Computed values

| Compound | Symmetry | Case | Functional | Remark | Result |
|---|---|---|---|---|---|
| clean Mo(110) | - | reaction Cu(acac)2 → Cu(acac)* + acac* (dissociative adsorption), 1.12 nm² cell | r²SCAN+rVV10 | crowded by its periodic images; the saddle covers only a later part of the step; the saddle may be that of another motion | Cu-O distance at the transition state (a bond that the reaction breaks, shorter of two) 1.95 Å; Cu-O distance at the transition state (a bond that the reaction breaks, longer of two) 3.60 Å; lower bound on the transition state's imaginary frequency 83 cm-1 |
| diamond cubic silicon | - | C_Si–Au_Si, charge +1 | r2SCAN | such values missed their lab check; one k-point can split like atoms by about 0.3 eV; the frozen core may make Si's shifts 10 to 20% too large | initial-state Si 2p binding-energy shift from the perfect crystal (one atom 4.5 Å from the defect's centre, the lower in value of 2 sorts there) -0.02 eV; initial-state Si 2p binding-energy shift from the perfect crystal (mean over 2 atoms 4.5 Å from the defect's centre, the higher in value of 2 sorts there) 0.06 eV |
| AlHf | #63 | Hf_i defect, in an open site, not as a dumbbell, lowest such form found | RPBE + dilute-defect thermodynamics with r²SCAN vibrations | not checked against measurements | log10 of the equilibrium concentration per lattice site at 400 °C (stoichiometric crystal) -29.0; log10 of the equilibrium concentration per lattice site at 400 °C (0.2 at.% excess Al) -31.9; log10 of the equilibrium concentration per lattice site at 400 °C (0.2 at.% excess Hf) -26.1 |
| cubic boron phosphide | - | N_P defect, neutral | HSE06 | - | on-site force constant of N (in any direction) 20.4 eV/Å² |